DFT results

Compound  Space group  Case  Theory  Remark  Result
W$_{2}$Si$_{3}$C$_{5}$  I$\bar{4}$m2  -3% biaxial strain in the (001) plane  DFT (r2SCAN)  doubtful  energy difference ΔE with respect to the unstrained lattice 25.87 meV atom⁻¹
TaNb$_{2}$VSi$_{4}$  Pmm2  -  PET-MAD-S 1.6 (machine-learned potential)  doubtful: it relaxed to a cell whose proportions differ from the given one's by over 8%  softest optical mode frequency at q = 0 (negative if unstable) -55.05 cm-1